DFT results

[DFT-PBEsol] V2CrSi6 (C222, #21): volume per atom = 12 Å^3/atom
[DFT-PBEsol] Cd5Zn2STe6 (Cm, #8): volume per atom = 31 Å^3/atom